First-principles data

interstitial Cl in amorphous InGaZnO4 of low density (5.24 g/cm³) (at a site where it rests at charge -1 as a chloride ion, with Cl bonded to Zn at 2.47 Å, In at 2.68 Å, Fermi level at the conduction band minimum, against ½Cl2) was studied in DD-PBE0 (remark: a learned potential made the glass; not checked against measurements; one site in one model), where its formation energy of the defect in the -1 charge state equals -1.86 eV.

PH adsorbed on the (111) facet of CoSi$_2$ with Si as the terminating layer was studied in optB88-vdW//rev-vdW-DF2 (remark: the same calculation in rev-vdW-DF2 missed its lab check), where its E$_{form}$ using PH$_3$ gas and H$_2$ gas as references equals -0.83 eV.